DFT results

Crystal, Space group, System, Method, Remark, Anisotropic ¹⁹³Ir hyperfine constant b (A∥ = a + 2b) [MHz]
alpha-Al2O3, R-3c, "interstitial Ir, charge 0, spin 1/2, about C1 symmetry, nucleus: Ir with 5 O at 2.01 to 2.48 Å and 1 Al at 2.18 Å, part of the defect and with the most spin", PBEsol on HSE06 geometries, "transition-metal guests' couplings missed their lab check; this charge is never the stable one; the orbital term is left out, and may be large; the isotropic part lacks core polarization", -24.7